Calculated properties

Calculations on the MoF6* + H* → MoF5* + HF* step on the (110) surface of Mo with r2SCAN+rVV10//rev-vdW-DF2 (remark: this method puts whole depositions too far uphill; an adsorbed state has a lower form, perhaps behind a barrier) yield a reaction energy (each species adsorbed separately) of -0.05 eV.
With rev-vdW-DF2, we obtain for CH2CCHC(ads) → CHCCHC(ads) + H(ads) on the Ru(10-15) surface (remark: not checked against measurements) a reaction energy (each species adsorbed separately) of 0.00 eV.